Computed values

According to rev-vdW-DF2, the reaction Mo(acac)3(g) + 7/3 BH3(g) → Mo(s) + 7/3 BH2OC(CH3)(CHC(CH3)(O))(g) + 4/3 C2H4(g) + 2/3 CO2(g) + 5/6 H2(g) (acac: acetylacetonate) (remark: this method missed its lab check, putting depositions too far uphill) has a reaction energy (electronic) of -2.79 eV, a reaction free energy ΔG(T = 200 °C, p_i = 1 bar for each gas) of -4.03 eV, a reaction free energy ΔG(T = 300 °C, p_i = 1 bar for each gas) of -4.29 eV and a reaction free energy ΔG(T = 400 °C, p_i = 1 bar for each gas) of -4.54 eV.

According to rev-vdW-DF2, the reaction Ru(PhEt)(chd)(g) → Ru(s) + 5/6 cyclo[C(CHCH2)CHCHCHCHCH](g) + C6H6(g) + 4/3 CH4(g) (PhEt: ethylbenzene, chd: 1,3-cyclohexadiene) (remark: this method missed its lab check, putting depositions too far uphill) has a reaction energy (electronic) of -1.07 eV, a reaction free energy ΔG(T = 200 °C, p_i = 1 bar for each gas) of -2.88 eV, a reaction free energy ΔG(T = 300 °C, p_i = 1 bar for each gas) of -3.22 eV and a reaction free energy ΔG(T = 400 °C, p_i = 1 bar for each gas) of -3.57 eV.